formula & symmetry & functional & remark & formation enthalpy [eV atom⁻¹] \\
\hline
Zr2InZn6 & P6/mmm & r²SCAN & - & -0.20 \\
Y2PtCu & Fm-3m & PBEsol & - & -0.73 \\
Ba6GeO8 & Fm-3m & r²SCAN+rVV10 & doubtful: it includes the strain energy of another functional's geometry & -2.62 \\
TaPt & P4/mmm & PBEsol & - & -0.67 \\
ScTiW4 & F-43m & PET-OMAD-S (machine-learned potential) & - & 0.03 \\
Ge3Si2C3 & Fmm2 & WC & doubtful: it includes the strain energy of another functional's geometry & 0.32 \\
TiNbGe2Si2 & F222 & r²SCAN & - & -0.43 \\
AgAl2S3I & Cm & MACE-MPA-0 (machine-learned potential) & - & -0.83 \\
RbAgPbF6 & P312 & PBEsol & - & -1.94 \\
Ba3P2Se8 & R-3m & WC & doubtful: it includes the strain energy of another functional's geometry & -1.02 \\
Mn2Pd3Cu & P4/mmm & PBEsol & - & -0.18 \\
Cs2AgCl & R3m & WC & doubtful: it includes the strain energy of another functional's geometry & -0.85 \\
Be4TeS3 & Pm & MACE-MPA-0+D3(BJ) (machine-learned potential) & - & -0.76 \\
In3Al3N2As4 & P3m1 & N12 & - & -0.06 \\
AgHg2InSe2S2 & Fmm2 & r²SCAN & - & -0.40 \\
In2AlAs2Sb & Imm2 & LDA & - & -0.22 \\
HfFe5 & F-43m & LDA & doubtful: it includes the strain energy of another functional's geometry & -0.10 \\
Au7Cu & Fmmm & PET-OMAD-S (machine-learned potential) & - & 0.00 \\
Cu2InGaSe4 & I-4 & PET-MAD-S 1.6 (machine-learned potential) & - & -0.47 \\
AuAg2Zn & I-4m2 & PBEsol & - & -0.10 \\
Li3NbSe2Te2 & Cmm2 & LAK & doubtful: it includes the strain energy of another functional's geometry & -0.97 \\
TaMo2S5Se & P3m1 & BEEF-vdW & - & -0.91 \\
VIr & Cmcm & PET-OMat-S (machine-learned potential) & - & -0.52 \\
ZrNbMo2Ge2 & P4mm & r²SCAN+SOC & - & -0.43 \\
LaOsGe3 & I4mm & r²SCAN & - & -0.58 \\
Cs3NaMoWO8 & P3m1 & rSCAN & doubtful: it includes the strain energy of another functional's geometry & -2.31 \\
Mg3ZnO4 & P4/mmm & r²SCAN & - & -2.67 \\
V6PtAl & Pm-3 & HSE06 & - & -0.39 \\
TaV2W3 & Amm2 & PBEsol & - & -0.06 \\
NaAsH2 & Cm & r²SCAN & - & -0.19 \\
Zr2TaN3 & Immm & r²SCAN & - & -1.62 \\
RbCuCl2 & P4/nmm & PET-OMat-S (machine-learned potential) & - & -1.29 \\